According to rev-vdW-DF2, the dissociation of adsorbed (CH3)2NNH2 into adsorbed CH3N(CH2)NH2 and H on Ru(0001) with 1.3 preadsorbed ethylbenzene molecules per nm² (1.59 nm² cell, PhEt: ethylbenzene) (remark: this method missed its lab check on clean surfaces' barriers; the clean surface's cell may differ in width) has an energy of the transition state less that on the clean surface, both relative to the gas of 0.56 eV.